DFT results

I-phase Cu2MoS4, substitutional silver impurity at the molybdenum site (AgMo)
functional: the study of a defect in HSE06 (with r2SCAN+rVV10's lattice and size correction)
defect's donor level by HSE06, below the conduction-band bottom: 1.45 eV
defect's acceptor level by HSE06, above the valence-band top: 1.00 eV
defect's deepest level by HSE06, from the nearer band edge: 0.98 eV

PbS (Cmcm), interstitial tellurium (Te_i)
functional: the study of a defect in HSE06 (with r2SCAN+rVV10's lattice and size correction)
defect's donor level by HSE06, below the conduction-band bottom: 1.15 eV
defect's deepest level by HSE06, from the nearer band edge: 0.50 eV

layered perovskite Ca3Ti2O7, substitutional aluminum impurity at the calcium site (AlCa)
functional: the study of a defect in HSE06 (in r2SCAN's lattice)
defect's donor level by HSE06, below the conduction-band bottom: 0.06 eV
defect's deepest level by HSE06, from the nearer band edge: 0.06 eV

ordered Mg0.75Zn0.25O (Pm-3m), substitutional silicon impurity at the magnesium site (SiMg)
functional: a hydrogen-like model (on r2SCAN's band mass)
remark: a hydrogen-like estimate
defect's donor level by HSE06, below the conduction-band bottom: 0.03 eV
defect's deepest level by HSE06, from the nearer band edge: 0.11 eV

cuspidine-type La4Ga2O9, substitutional tin impurity at the gallium site (SnGa)
functional: the study of a defect in HSE06 (with r2SCAN's lattice and size correction)
defect's donor level by HSE06, below the conduction-band bottom: 1.92 eV
defect's acceptor level by HSE06, above the valence-band top: 3.47 eV
defect's deepest level by HSE06, from the nearer band edge: 1.92 eV

Tm2TiO5 (Pnma), interstitial bromine (Br_i)
functional: the study of a defect in HSE06 (with r2SCAN's lattice and size correction)
remark: 4f levels left out
defect's donor level by HSE06, below the conduction-band bottom: 3.63 eV
defect's acceptor level by HSE06, above the valence-band top: 1.64 eV
defect's deepest level by HSE06, from the nearer band edge: 1.64 eV

BaBi2O4 (C2/m), substitutional tantalum impurity at the bismuth site (TaBi)
functional: the study of a defect in HSE06 (with r2SCAN+rVV10's lattice and size correction)
defect's donor level by HSE06, below the conduction-band bottom: 1.15 eV
defect's deepest level by HSE06, from the nearer band edge: 1.15 eV

Bi4As2Se3 (P-3m1), substitutional ruthenium impurity at the bismuth site (RuBi)
functional: the study of a defect in HSE06 (with r2SCAN+rVV10's lattice and size correction)
defect's donor level by HSE06, below the conduction-band bottom: 0.33 eV
defect's acceptor level by HSE06, above the valence-band top: 0.59 eV
defect's deepest level by HSE06, from the nearer band edge: 0.31 eV

skippenite (Bi2TeSe2), selenium on the tellurium site (SeTe)
functional: the study of a defect in HSE06 (with r2SCAN+rVV10's lattice and size correction)
defect's donor level by HSE06, below the conduction-band bottom: 1.07 eV
defect's deepest level by HSE06, from the nearer band edge: 0.09 eV

MgCd3O4 (P-43m), interstitial H
functional: a hydrogen-like model (on r2SCAN's band mass)
remark: a hydrogen-like estimate
defect's donor level by HSE06, below the conduction-band bottom: 0.03 eV
defect's deepest level by HSE06, from the nearer band edge: 0.03 eV

KHoO2 (R-3m), substitutional niobium impurity at the holmium site (NbHo)
functional: the study of a defect in HSE06 (with r2SCAN's lattice and size correction)
remark: 4f levels left out
defect's donor level by HSE06, below the conduction-band bottom: 1.45 eV
defect's acceptor level by HSE06, above the valence-band top: 4.70 eV
defect's deepest level by HSE06, from the nearer band edge: 2.23 eV

SrO3 (Aea2), substitutional nitrogen impurity at the oxygen site (NO)
functional: the study of a defect in HSE06 (with r2SCAN's lattice and size correction)
defect's donor level by HSE06, below the conduction-band bottom: 3.50 eV
defect's acceptor level by HSE06, above the valence-band top: 3.07 eV
defect's deepest level by HSE06, from the nearer band edge: 1.53 eV

Ag2CdSiSe3S (Cm), substitutional arsenic impurity at the selenium site (AsSe)
functional: the study of a defect in HSE06 (with r2SCAN+rVV10's lattice and size correction)
defect's donor level by HSE06, below the conduction-band bottom: 1.21 eV
defect's acceptor level by HSE06, above the valence-band top: 0.89 eV
defect's deepest level by HSE06, from the nearer band edge: 0.65 eV

Ga2GeS (I-42d), substitutional ruthenium impurity at the gallium site (RuGa)
functional: the study of a defect in HSE06 (with r2SCAN's lattice and size correction)
defect's donor level by HSE06, below the conduction-band bottom: 1.09 eV
defect's acceptor level by HSE06, above the valence-band top: 0.97 eV
defect's deepest level by HSE06, from the nearer band edge: 0.59 eV

ordered BeGeAs1.5P0.5 (C2), substitutional silicon impurity at the beryllium site (SiBe)
functional: a hydrogen-like model (on r2SCAN's band mass)
remark: a hydrogen-like estimate
defect's donor level by HSE06, below the conduction-band bottom: 0.04 eV
defect's deepest level by HSE06, from the nearer band edge: 0.14 eV

3C-SiC (F-43m), substitutional nitrogen impurity at the carbon site (NC)
functional: a hydrogen-like model (on r2SCAN's band mass)
remark: a hydrogen-like estimate
defect's donor level by HSE06, below the conduction-band bottom: 0.04 eV
defect's deepest level by HSE06, from the nearer band edge: 0.04 eV